Computed values

Task: estimate the PBEsol ΔSCF on r²SCAN+rVV10 geometries result for a C atom (in C3H7O; bonded to 3 H and C; one of 2 alike) of reacted Ti(OiPr)4 (split into C9H21O3Ti (on Mo and O) and C3H7O (on Mo)) on Mo(110)-(2×1) with 0.5 ML of O in threefold hollow sites (surface concentration Γ = 0.55 nm⁻²) (remark: its lab check passed, but had no case like this; other products may be lower).
Answer: binding energy of the C 1s photoemission line (zero at the Fermi level, calibrated using one measured line) 284.73 eV

Q: What does ωB97M-V//ωB97X-D3(BJ) give for the reactant complex of the gas-phase protolysis Hf(CH3O)3(OH) + H2O → Hf(CH3O)2(OH)2 + CH3OH (singlet) (remark: not checked against measurements)?
A: The relative enthalpy at 298 K (vs. separated reactants) is -50.1 kJ/mol.